Calculated properties

Formula  System  Method  Remark  Result
an S vacancy with added 2 F near the interface of amorphous Al2O3 on monolayer MoS2  1.5 Å into the monolayer MoS2 from interface 1  HISS  one site in one model; includes a wider rearrangement of the stack; an unsure charge correction; its depth differs with its charge; not checked against measurements  binding energy (positive if bound) relative to 2 free F atoms (charge -2 before and after) 7.46 eV
O vacancy with added 2 F near the interface of amorphous Al2O3 on SnO(001)  SnO side of interface 1, d = 2.7 Å  HSE06+D3(BJ)  one site in one model; its depth differs with its charge; not checked against measurements  binding energy (positive if bound) relative to 2 free F atoms (charge 0 before and after) 10.26 eV
a regular Si-Si bond with added 2 F near the interface of SiO2 on Si0.5Ge0.5(001) strained to Si  1.6 Å into the Si0.5Ge0.5 from interface 1  hybrid DFT (HSE06)  one site in one model; not checked against measurements  binding energy (positive if bound) relative to 2 free F atoms (charge +1 before and after) 9.60 eV
N vacancy with added 2 F near the interface of pseudomorphic Al0.25Ga0.75N on GaN(0001)  1.0 Å into the Al0.25Ga0.75N from interface 1, the Ga face, (0001), of GaN against Al0.25Ga0.75N  DFT (r2SCAN)  one site in one model; not checked against measurements  binding energy (positive if bound) relative to 2 free F atoms (charge +1 before and after) 8.56 eV; binding energy (positive if bound) relative to 2 free F atoms (Fermi level at the VBM of GaN) 8.56 eV; binding energy (positive if bound) relative to 2 free F atoms (Fermi level at mid-gap of GaN) 8.56 eV; binding energy (positive if bound) relative to 2 free F atoms (Fermi level at the CBM of GaN) 8.56 eV
V_N–2F complex near the Si2N2O/Si(001) interface  0.2 angstroms inside the silicon from interface 1  hybrid DFT (HSE06)  one site in one model; not checked against measurements  binding energy (positive if bound) relative to 2 free F atoms (charge -1 before and after) 9.29 eV; binding energy (positive if bound) relative to 2 free F atoms (Fermi level at the CBM of Si) 9.76 eV
an O vacancy with added 2 F near the interface of SiO2 on Si(001) (model 2)  5.2 Å into the amorphous SiO2 from interface 1  hybrid DFT (HSE06)  one site in one model; not checked against measurements  binding energy (positive if bound) relative to 2 free F atoms (charge 0 before and after) 11.27 eV; binding energy (positive if bound) relative to 2 free F atoms (Fermi level at the VBM of Si) 11.27 eV; binding energy (positive if bound) relative to 2 free F atoms (Fermi level at mid-gap of Si) 11.27 eV; binding energy (positive if bound) relative to 2 free F atoms (Fermi level at the CBM of Si) 11.27 eV
N-vacancy–2F complex near the interface of a Si3N4 overlayer on the polar GaN faces  Ga-face (0001) GaN/a-Si3N4 interface 1, 1.2 Å into the Si3N4  HISS  one site in one model; not checked against measurements  binding energy (positive if bound) relative to 2 free F atoms (charge +1 before and after) 10.56 eV; binding energy (positive if bound) relative to 2 free F atoms (Fermi level at the VBM of GaN) 8.04 eV; binding energy (positive if bound) relative to 2 free F atoms (Fermi level at mid-gap of GaN) 10.56 eV; binding energy (positive if bound) relative to 2 free F atoms (Fermi level at the CBM of GaN) 8.95 eV
N-vacancy–2F complex near the interface of a Si3N4 overlayer on the polar Al0.25Ga0.75N faces  1.4 Å inside Al0.25Ga0.75N from interface 1, where its (0001) metal face meets Si3N4  DFT (r2SCAN)  one site in one model; not checked against measurements  binding energy (positive if bound) relative to 2 free F atoms (charge +1 before and after) 9.26 eV; binding energy (positive if bound) relative to 2 free F atoms (charge 0 before and after) 8.94 eV; binding energy (positive if bound) relative to 2 free F atoms (charge -1 before and after) 9.72 eV; binding energy (positive if bound) relative to 2 free F atoms (Fermi level at the VBM of Al0.25Ga0.75N) 9.09 eV; binding energy (positive if bound) relative to 2 free F atoms (Fermi level at mid-gap of Al0.25Ga0.75N) 9.26 eV; binding energy (positive if bound) relative to 2 free F atoms (Fermi level at the CBM of Al0.25Ga0.75N) 9.71 eV